DFT results

When an ordered monolayer of the amine C4H11N (R-NH2 → RNH2*, R = butyl) on clean copper (100) surface (surface density 5.26 molecules per nm², 2 in each cell) is calculated with rev-vdW-DF2 (remark: this kind of calculation missed its lab check), the monolayer thickness (from the uncoated surface's top atom to the molecules', not counting H) is 6.7 Å.